Computed values

formula & space group & functional & shifted branch point energy E$_{BP}$ above the conduction band edge [eV] \\
\hline
GaGeSe & R$\bar{3}$m & derived from HSE06 and from an estimate of the branch point (r²SCAN+rVV10) & -0.971 \\